DFT results

hafnium zirconate in Pc, substitutional F impurity at the O site complexed with a substitutional C impurity at the O site (F<sub>O</sub>–C<sub>O</sub>), atomically ordered alloy, global-minimum geometry for each charge state q by r²SCAN (remark: not checked against measurements) => relaxation volume in charge state -1 with the Fermi level at the valence band maximum 7.1 Å³, trace of the relaxation volume tensor for q = -1, E<sub>F</sub> at the CBM 5.0 Å³, strain derivative of the defect formation energy, dE_f/dε, for biaxial tension in the (001) plane, q = -1, E<sub>F</sub> at the VBM -96 meV/%, strain sensitivity of the charged-state formation energy at the VBM, q = -1, uniaxial tensile stress along [100], signed per unit tensile strain 9 meV/%
C54 TiSi2 in Fddd, Hf on Ti's site by r²SCAN (remark: not checked against measurements) => relaxation volume 6.5 Å³, dE_f/dε for biaxial strain in the (001) plane, tension positive -97 meV/%, slope of defect formation energy vs. axial tensile strain, uniaxial stress in the [100] direction -49 meV/%
elemental silicon, substitutional Ga dopant complexed with a substitutional C dopant (Ga<sub>Si</sub>–C<sub>Si</sub>), most stable configuration of each charge state by r²SCAN => relaxation volume in charge state -1 with the Fermi level at the valence band maximum -21.7 Å³, trace of the relaxation volume tensor for q = -1, E<sub>F</sub> at the CBM -18.9 Å³, strain derivative of the defect formation energy, dE_f/dε, for biaxial tension in the (001) plane, q = -1, E<sub>F</sub> at the VBM 166 meV/%, strain derivative of the defect formation energy for uniaxial stress along [110] (tensile strain positive), charge state -1, E<sub>F</sub> at the VBM, minimum over defect orientations 73 meV/%, max. dE_f/dε over orientations (uniaxial stress ∥ [110], tensile ε > 0, q = -1, E<sub>F</sub> = E<sub>VBM</sub>) 82 meV/%
θ-aluminum(III) oxide, O vacancy complexed with a substitutional N impurity at the O site (V<sub>O</sub>–N<sub>O</sub>), most stable configuration of each charge state by DD-r2SCAN (remark: not checked against measurements) => relaxation volume in charge state +1 with the Fermi level at the valence band maximum 3.2 Å³, trace of the relaxation volume tensor for q = +1, E<sub>F</sub> at the CBM 10.5 Å³, strain derivative of the defect formation energy, dE_f/dε, for biaxial tension in the (001) plane, q = +1, E<sub>F</sub> at the VBM 1 meV/%, strain sensitivity of the charged-state formation energy at the VBM, q = +1, uniaxial tensile stress along [100], signed per unit tensile strain -3 meV/%
monoclinic hafnium(IV) oxide, Mo at an interstitial site (Mo<sub>i</sub>), most stable configuration of each charge state by r²SCAN (remark: not checked against measurements) => relaxation volume in charge state +2 with the Fermi level at the valence band maximum 8.2 Å³, trace of the relaxation volume tensor for q = +2, E<sub>F</sub> at the CBM 9.9 Å³
zinc-blende SiGe in F-43m, interstitial Mn, an ordered alloy, in the lowest form on its migration path by PBEsol (remark: not checked against measurements) => relaxation volume in charge state +1 with the Fermi level at the valence band maximum 6.2 Å³, trace of the relaxation volume tensor for q = +1, E<sub>F</sub> at the CBM 3.1 Å³
gallium monoarsenide, Ga vacancy complexed with a substitutional Zr impurity at the Ga site (V<sub>Ga</sub>–Zr<sub>Ga</sub>), in the lowest-lying minimum on its diffusion path by r²SCAN (remark: a rival form or path lies close; this method missed its lab check) => relaxation volume in charge state -2 with the Fermi level at the valence band maximum -8.7 Å³, trace of the relaxation volume tensor for q = -2, E<sub>F</sub> at the CBM -44.2 Å³
L12 Al3Sc in Pm-3m, Cr on Al's site by r²SCAN (remark: not checked against measurements) => relaxation volume 2.3 Å³, m<sub>loc</sub> (solute) 3.6 Bohr magnetons, ΔM<sub>tot</sub> (defective minus pristine cell) 4.0 Bohr magnetons, min. slope of formation energy vs. (001) in-plane biaxial tensile strain across orientational variants of the defect -23 meV/%, upper bound over defect orientations of the formation energy change per unit tensile biaxial strain in the (001) plane -19 meV/%, rate of change of the formation energy with uniaxial-stress tensile strain along [100], lowest value over orientations -12 meV/%
magnesium monoxide, substitutional C impurity at the O site (C<sub>O</sub>), most stable configuration of each charge state by HSE06 (remark: not checked against measurements) => Ω<sub>rel</sub> at q = 0 6.8 Å³
tantalum(III) nitride in P-6m2, C at an interstitial site (C<sub>i</sub>), another low-lying site, C displaces N and occupies its site, adjacent to 6 Ta (host N off the lattice sites), 0.03 Å from the nearest ideal N site by r²SCAN (remark: rough, from a coarse k-mesh) => relaxation volume 13.4 Å³
monoclinic gallium sesquioxide, substitutional N impurity at the O site complexed with a substitutional F impurity at the O site (N<sub>O</sub>–F<sub>O</sub>), most stable configuration of each charge state by DD-r2SCAN (remark: the pair may not be bound; not checked against measurements) => relaxation volume in charge state +2 with the Fermi level at the valence band maximum 5.2 Å³, trace of the relaxation volume tensor for q = +2, E<sub>F</sub> at the CBM 19.6 Å³, strain derivative of the defect formation energy, dE_f/dε, for biaxial tension in the (001) plane, q = +2, E<sub>F</sub> at the VBM -220 meV/%, strain sensitivity of the charged-state formation energy at the VBM, q = +2, uniaxial tensile stress along [100], signed per unit tensile strain -102 meV/%
bixbyite scandium sesquioxide, C at an interstitial site (C<sub>i</sub>), in the lowest-lying minimum on its diffusion path by HSE06 (remark: a rival form or path lies close; not checked against measurements) => relaxation volume in charge state +4 with the Fermi level at the valence band maximum 17.3 Å³, trace of the relaxation volume tensor for q = +4, E<sub>F</sub> at the CBM 22.5 Å³
zinc blende ZnS, H at an interstitial site complexed with the S vacancy (H<sub>i</sub>–V<sub>S</sub>), most stable configuration of each charge state by r²SCAN (remark: the pair may not be bound; not checked against measurements) => relaxation volume in charge state +3 with the Fermi level at the valence band maximum 36.9 Å³, trace of the relaxation volume tensor for q = +3, E<sub>F</sub> at the CBM 65.0 Å³, minimum dE_f/dε over defect orientations for biaxial tensile strain in the (001) plane, q = +3, E<sub>F</sub> at the VBM -154 meV/%, biaxial strain coefficient of the defect formation energy ((001) plane, tensile positive), highest value over all orientations, charge state +3, Fermi energy at the valence-band edge -130 meV/%, strain derivative of the defect formation energy for uniaxial stress along [110] (tensile strain positive), charge state +3, E<sub>F</sub> at the VBM, minimum over defect orientations -83 meV/%, max. dE_f/dε over orientations (uniaxial stress ∥ [110], tensile ε > 0, q = +3, E<sub>F</sub> = E<sub>VBM</sub>) -60 meV/%
Ru in Fm-3m, As on Ru's site at the intrinsic stacking fault on (111) by r2SCAN (VASP) => relaxation volume at a bulk-like site far from the fault plane 1.8 Å³
α-titanium in P6<sub>3</sub>/mmc, substitutional Mo dopant (Mo<sub>Ti</sub>) by PBEsol (remark: this method missed its lab check) => relaxation volume -2.0 Å³, dE_f/dε for biaxial strain in the (001) plane, tension positive 7 meV/%, rate of change of the formation energy with uniaxial-stress tensile strain along [100], lowest value over orientations -63 meV/%, maximum ∂E<sub>form</sub>/∂ε over orientations, uniaxial tension along [100] with lateral relaxation 35 meV/%
diamond (carbon), substitutional Nb dopant (Nb<sub>C</sub>), most stable configuration of each charge state by DD-r2SCAN => Ω<sub>rel</sub> at q = 0 15.3 Å³, min. slope of formation energy vs. (001) biaxial tensile strain across orientational variants of the defect, charge 0 -838 meV/%, max. slope of formation energy vs. (001) biaxial tensile strain across orientational variants of the defect, charge 0 -717 meV/%, rate of change of the formation energy with uniaxial-stress tensile strain along [110], q = 0, lowest value over orientations -415 meV/%, highest slope of formation energy vs. tensile strain among defect orientations, uniaxial stress along [110], charge 0 -355 meV/%